{"formula": "ordered Ge0.75Sn0.25O2", "sg": "No. 12", "xc": "PBEsol", "mean distance from the Sn site to its 6 nearest neighbours [Å]": 2.040}
{"formula": "O5SnW", "sg": "No. 5", "xc": "r2SCAN", "mean distance from the Sn site to its 6 nearest neighbours [Å]": 2.065}
{"formula": "ordered SnS0.375Se0.625", "sg": "No. 12", "xc": "r2SCAN", "mean distance from the Sn site to its 6 nearest neighbours [Å]": 2.969}
{"formula": "PdS2SnTe2", "sg": "No. 10", "xc": "r2SCAN", "mean distance from the Sn site to its 6 nearest neighbours [Å]": 2.819}
{"formula": "HfS4Sn", "sg": "No. 12", "xc": "PBE+D3(BJ)", "mean distance from the Sn site to its 6 nearest neighbours [Å]": 2.580}
{"formula": "Cs2Sn2Cl3Br3", "sg": "Cm", "xc": "LDA", "mean distance from the Sn site to its 6 nearest neighbours [Å]": 2.773}
{"formula": "Sn4SSeTe6", "sg": "Pm", "xc": "rev-vdW-DF2", "mean distance from the Sn site to its 6 nearest neighbours [Å]": 3.095}
{"formula": "ordered Ba0.5Ca0.5SnO3", "sg": "No. 6", "xc": "LDA", "mean distance from the Sn site to its 6 nearest neighbours [Å]": 2.034}
{"formula": "CaLa2O6Sn", "sg": "No. 14", "xc": "PBEsol", "mean distance from the Sn site to its 6 nearest neighbours [Å]": 2.084}
{"formula": "SSeSn", "sg": "No. 8", "xc": "PBEsol", "mean distance from the Sn site to its 6 nearest neighbours [Å]": 2.645}
{"formula": "Sn4S5Se3", "sg": "Pm", "xc": "PBE+D3(BJ)", "mean distance from the Sn site to its 6 nearest neighbours [Å]": 2.639}
{"formula": "MoSe4Sn", "sg": "No. 10", "xc": "r2SCAN+rVV10", "mean distance from the Sn site to its 6 nearest neighbours [Å]": 2.744}